Calculated properties

A (010)-oriented slab of FeReP (thickness t ≈ 8 Å) was studied in HSE06, where its electronic density of states near the Fermi level (within about 0.2 eV) equals 0.289 states/eV per atom, its spin polarization near EF equals 6.34 % and its maximum spin magnetic moment on a single atom equals 2.621 μ_B.

Within r2SCAN, Ti₄HfN₄ (space group No. 87) is found to have an electronic density of states near the Fermi level (within about 0.2 eV) of 0.479 states/eV per atom.

Ti4FeZn (space group P4/mmm) was studied in r2SCAN, where its electronic density of states near the Fermi level (within about 0.2 eV) equals 0.608 states/eV per atom.

Within optB88-vdW, the (100) surface of VNbO4 (space group Cmm2) (9.9 Å film) is found to have an electronic density of states near the Fermi level (within about 0.2 eV) of 0.395 states/eV per atom, a spin polarization near EF of 38.88 % and a maximum spin magnetic moment on a single atom of 1.827 μ_B.

Within optB88-vdW, the (100) surface of FeIr2Rh (space group I-4m2) (5.6 Å film) is found to have an electronic density of states near the Fermi level (within about 0.2 eV) of 1.517 states/eV per atom, a spin polarization near EF of -9.06 % and a maximum spin magnetic moment on a single atom of 3.049 μ_B.

the In₅TaTi₆(010) surface (space group No. 65) (film thickness 19.7 Å) was studied in OFR2, where its electronic density of states near the Fermi level (within about 0.2 eV) equals 1.068 states/eV per atom.

Within HSE03, the ordered Zr₀.₆Ti₀.₄N(001) surface (space group No. 139) (film thickness 11.1 Å) (remark: doubtful) is found to have an electronic density of states near the Fermi level (within about 0.2 eV) of 0.385 states/eV per atom.

Within HSE06, the Al₃CuCoRh(010) surface (space group No. 38) (film thickness 4.1 Å) is found to have an electronic density of states near the Fermi level (within about 0.2 eV) of 0.432 states/eV per atom.

Within r2SCAN+rVV10, Sc3SnO (space group P4/mbm) is found to have an electronic density of states near the Fermi level (within about 0.2 eV) of 0.691 states/eV per atom.

the SnFeRuZr(110) surface (space group No. 216) (film thickness 6.7 Å) was studied in r2SCAN+rVV10, where its electronic density of states near the Fermi level (within about 0.2 eV) equals 0.695 states/eV per atom, its spin polarization near EF equals -33.35 % and its maximum spin magnetic moment on a single atom equals 2.666 μ_B.

the AgTi₂Zr₃(110) surface (space group No. 123) (film thickness 8.7 Å) was studied in vdW-DF2, where its electronic density of states near the Fermi level (within about 0.2 eV) equals 1.560 states/eV per atom.

Within PBEsol, the (110) surface of Mg3ZrAu2 (space group Pmc21) (8.1 Å film) is found to have an electronic density of states near the Fermi level (within about 0.2 eV) of 0.586 states/eV per atom.

ZnRhScMg (space group No. 216) was studied in r2SCAN, where its electronic density of states near the Fermi level (within about 0.2 eV) equals 0.545 states/eV per atom and its ⟨vF⟩ equals 6.266 10⁵ m/s.

BiRh₂La₂ (space group No. 127) was studied in PBEsol (remark: doubtful), where its electronic density of states near the Fermi level (within about 0.2 eV) equals 0.712 states/eV per atom.

Within HSEsol, the Al₈Mo₃(100) surface (space group No. 12) (film thickness 13.5 Å) is found to have an electronic density of states near the Fermi level (within about 0.2 eV) of 0.259 states/eV per atom.

Within r2SCAN+SOC, the GaCuSrSi₂(100) surface (space group No. 119) (film thickness 8.5 Å) is found to have an electronic density of states near the Fermi level (within about 0.2 eV) of 0.420 states/eV per atom.

Within r2SCAN, the RuMo₈(110) surface (space group No. 139) (film thickness 13.2 Å) (remark: doubtful) is found to have an electronic density of states near the Fermi level (within about 0.2 eV) of 0.975 states/eV per atom.

Within r2SCAN, the (10-10) surface of Mn2Rh3Sb (space group P-3m1) (11.3 Å film) is found to have an electronic density of states near the Fermi level (within about 0.2 eV) of 0.392 states/eV per atom, a spin polarization near EF of 13.43 % and a maximum spin magnetic moment on a single atom of 4.219 μ_B.

Within MS-B86bl, the (001) face of K2NiF4-type potassium tetrafluorocobaltate(II) (film thickness 13.0 Å) is found to have an electronic density of states near the Fermi level (within about 0.2 eV) of 0.570 states/eV per atom, a spin polarization near EF of -100 % and a maximum spin magnetic moment on a single atom of 2.733 μ_B.

Within HSE03, the CuAg₃La₄(110) surface (space group No. 123) (film thickness 13.1 Å) (remark: doubtful) is found to have an electronic density of states near the Fermi level (within about 0.2 eV) of 0.849 states/eV per atom.

Ni₄Sc₅Mg (space group No. 123) was studied in r2SCAN+rVV10, where its electronic density of states near the Fermi level (within about 0.2 eV) equals 0.690 states/eV per atom.

A (001)-oriented slab of TiDyGe (≈8 Å thick, Dy → Sc substitution at the outermost Dy sites) was studied in rev-vdW-DF2+U, where its electronic density of states near the Fermi level (within about 0.2 eV) equals 0.908 states/eV per atom and its maximum spin magnetic moment on a single atom equals 0.001 μ_B.

Within r2SCAN+SOC, the TiZr₂N₂(010) surface (space group No. 12) (film thickness 6.9 Å) is found to have an electronic density of states near the Fermi level (within about 0.2 eV) of 0.503 states/eV per atom.

the Zn₂YGe₂(001) surface (space group No. 63) (film thickness 6.0 Å) was studied in HISS, where its electronic density of states near the Fermi level (within about 0.2 eV) equals 0.428 states/eV per atom.

Within r2SCAN, the rhodium germanide(001) surface (space group No. 62) (film thickness 12.9 Å) is found to have an electronic density of states near the Fermi level (within about 0.2 eV) of 0.439 states/eV per atom.

the AgPt₂(101̄1) surface (space group No. 164) (film thickness 13.6 Å) was studied in r2SCAN+SOC, where its electronic density of states near the Fermi level (within about 0.2 eV) equals 0.908 states/eV per atom.

The (101̄0) face of fully lithiated graphite (LiC₆) (film thickness 3.7 Å) was studied in WC, where its electronic density of states near the Fermi level (within about 0.2 eV) equals 0.190 states/eV per atom.

An isolated sheet of Ti₃Te₂ (space group No. 139) (3L) was studied in r2SCAN+D3(BJ), where its electronic density of states near the Fermi level (within about 0.2 eV) equals 0.744 states/eV per atom.

Within LDA, the Co₂ZrP₂(100) surface (space group No. 139) (film thickness 5.5 Å) is found to have an electronic density of states near the Fermi level (within about 0.2 eV) of 0.775 states/eV per atom and a maximum spin magnetic moment on a single atom of 0.001 μ_B.

Within WC, the rock-salt yttrium monoselenide(001) surface (film thickness 11.4 Å) is found to have an electronic density of states near the Fermi level (within about 0.2 eV) of 0.514 states/eV per atom.

Within HSE06, the NbHf₂Sc₃N₆(010) surface (space group No. 12) (film thickness 4.7 Å) is found to have an electronic density of states near the Fermi level (within about 0.2 eV) of 0.449 states/eV per atom.

the RhCrTi₂(110) surface (space group No. 123) (film thickness 10.6 Å) was studied in r2SCAN+rVV10, where its electronic density of states near the Fermi level (within about 0.2 eV) equals 0.673 states/eV per atom, its spin polarization near EF equals -55.34 % and its maximum spin magnetic moment on a single atom equals 3.202 μ_B.